Q: What does GGA-PBEsol give for Sr2CaRuO6 (I4/m, tetragonal)?
A: The cell volume per atom is 13 Å^3/atom.

Q: What does MACE-MPA-0 (machine-learned potential) give for K3ClBr2 (P-3m1)?
A: The cell volume per atom is 36 Å^3/atom.

Q: What does vdW-DF3-opt1 give for rock-salt SnTe (Fm-3m) (-2.25% uniaxial strain along [001]) (remark: without LO-TO splitting)?
A: The maximum zone-center phonon frequency (no LO-TO splitting) is 48 cm-1.
Measurements on unstrained SnTe (rock salt, Fm-3m) find a zone-centre TO phonon of 3.2 meV (4 K).

Q: What does revPBE0 give for Cd2Zn4S2TeSe3 (C2)?
A: The computed band gap is 2.6 eV.